Simulation summary

DFT (PBEsol) run on F₈HfSn₂, neutral fluorine vacancy defect (Vac_F) (site 3 of 3) in a sheet, 33-atom cell (remark: doubtful) finished: ionization potential (IP) = 4.28 eV
HSE06 hybrid DFT run on Mg9In4 (space group I4/m), Ca substituting for Mg (site 3 of 3), 1 in 27 finished: density of states N(E) averaged over approximately E_F ± 0.4 eV = 0.350 states/eV per atom
DFT (PBEsol) run on ordered In₀.₄Ga₀.₆P(1 0 0) surface (space group I-4m2), 5.9 Å film finished: surface energy = 0.84 J/m2
HSEsol run on SrO4Cl2 (space group Ccce), sheet, 1 layer finished: theoretical minimum direct band gap = 4.807 eV
r2SCAN+SOC run on ordered La₄Ge₂.₅Sn₀.₅ (space group I-4), silicon substitutional on germanium (Si_Ge) (site 1 of 2), 1 in 10 finished: substitution energy E_sub = 0.50 eV
PET-MAD-S 1.6+D3(BJ) (machine-learned potential) run on Br₅ClK₂S (space group I4mm) (remark: doubtful: the cell and its end members may not have kept one structure) finished: energy of mixing ΔE_mix (reference states: K₂SCl₆ and K₂SBr₆, both in space group Fm-3m) = 3.654 meV per atom
DFT (PBEsol) run on NiAs-type niobium monosulfide(11-20) surface, 9.8 Å film finished: workfunction = 4.00 eV
DFT (PBEsol) run on ordered Sn₀.₅Ge₀.₂₅Si₀.₂₅ (space group Pm) finished: enthalpy of formation = 0.11 eV/atom
r2SCAN+SOC run on Ba₃CaSr₂ (space group Cmmm) (remark: doubtful: it includes the strain energy of another functional's geometry) finished: enthalpy of formation = 0.03 eV/atom
HLE16 run on Pd₂Se₃, neutral palladium vacancy defect (Vac_Pd) in a sheet, 20-atom cell (remark: doubtful) finished: total magnetization of the cell = 1.999 Bohr magnetons
HISS run on Cu₄MnSc₅ (space group P4/mmm) finished: density of states N(E) averaged over approximately E_F ± 0.2 eV = 0.514 states/eV per atom, electron spin polarization in an energy window around E_F = -0.06 %, max. atomic spin moment m_s = 4.087 Bohr magnetons
r2SCAN meta-GGA run on GeMoZr (space group Pnma) finished: enthalpy of formation = -0.65 eV/atom
HSE06 hybrid DFT run on CsRb2CrF6 (space group Fm-3m) finished: mean atomic volume = 20.6 Å^3/atom
HSE06 hybrid DFT run on BaMgS₂ (space group Pnma) finished: unit cell dimension a = 7.255 angstrom, lattice parameter b = 4.128 angstrom, c = 14.04 angstrom, density ρ = 3.566 g/cm^3, ⟨d_NN⟩ = 2.626 angstrom, shortest interatomic distance = 2.420 angstrom
r2SCAN-L run on AgAsOS (space group P2₁), neutral silver vacancy defect (Vac_Ag) (site 2 of 2), 32-atom cell, from the pure elements (remark: doubtful: it includes the strain energy of another functional's geometry) finished: energy of formation = 0.78 eV
r2SCAN meta-GGA run on TaW (space group R3) finished: density ρ = 17.56 g/cm^3, ⟨d_NN⟩ = 2.644 angstrom, unit cell dimension a = 7.312 angstrom, c = 8.941 angstrom, mean nearest-neighbour (NN) distance of tantalum for a coordination number of 12 = 2.951 angstrom, mean nearest-neighbour (NN) distance of tungsten for a coordination number of 12 = 2.947 angstrom
DFT (PBEsol) run on Ga₃Zn₇ (space group P-1) finished: density of states N(E) averaged over approximately E_F ± 0.4 eV = 0.275 states/eV per atom
BLYP run on orthorhombic lanthanum cuprate finished: density of states N(E) averaged over approximately E_F ± 0.4 eV = 0.155 states/eV per atom
PET-OMAD-S (machine-learned potential) run on Ga8PAs7 (space group Cm), Si substituting for Ga (site 2 of 8), 1 in 16 finished: substitution energy E_sub = 0.68 eV
HSE06 hybrid DFT run on vanadium(III) oxyfluoride (VOF) (space group Pnma) finished: enthalpy of formation = -3.02 eV/atom
SevenNet-0 (machine-learned potential) run on GaMg₁₄Sn (space group P-6m2), neutral antisite gallium on the magnesium sublattice (Ga_Mg) (next to 12 Mg), 32-atom cell, from the pure elements finished: energy of formation = -0.34 eV
vdW-DF3-opt2 run on ScCoBN (space group P4/nmm), (100) surface, 6.6 Å film (remark: doubtful: it includes the strain energy of another functional's geometry) finished: surface energy = 2.69 J/m2
r2SCAN+SOC run on MoTi₅ (space group P-1), neutral molybdenum vacancy defect (Vac_Mo), 36-atom cell finished: density of states N(E) averaged over approximately E_F ± 0.4 eV = 1.243 states/eV per atom
r2SCAN meta-GGA run on Co₂FeNi₂(10-11) surface (space group R-3m), 6.4 Å film finished: net magnetization = 1.66 Bohr magnetons per atom
DFT (PBEsol) run on Pt6Zn8Al (space group R-3), (0001) surface, 10.3 Å film finished: surface energy = 1.32 J/m2
DFT (PBEsol) run on K₄O₄Th (space group C2/m) finished: enthalpy of formation = -2.09 eV/atom
vdW-DF run on LaScGa2 (space group P4/mmm), neutral La vacancy, 32-atom cell finished: density of states N(E) averaged over approximately E_F ± 0.4 eV = 0.675 states/eV per atom
HSE06 hybrid DFT run on AlO₆ScY₂ (space group P2₁/c) finished: unit cell dimension a = 5.283 angstrom, lattice parameter b = 5.536 angstrom, c = 9.250 angstrom, density ρ = 5.149 g/cm^3, ⟨d_NN⟩ = 1.999 angstrom, lattice parameter β (conventional cell) = 124.5 degrees
r2SCAN+D3(BJ)+SOC run on ordered Ga₂S₁.₅Te₁.₅ (space group Cm), nanosheet, 2 layers finished: density of states N(E) averaged over approximately E_F ± 0.2 eV = 0.149 states/eV per atom
DFT (PBEsol) run on Co4PdSe8 (space group I-4m2), neutral Se vacancy (4-fold site), 26-atom cell, from the pure elements finished: energy of formation = 2.34 eV
DFT (PBEsol) run on CoF₆Sn(10-10) surface (space group R-3), 4.5 Å film finished: CBM depth below vacuum = 6.26 eV
vdW-DF-C09 run on CoGaZr₄(1 0 1) surface (space group P4/mcc), 4.1 Å film (remark: doubtful: it includes the strain energy of another functional's geometry) finished: surface energy = 2.13 J/m2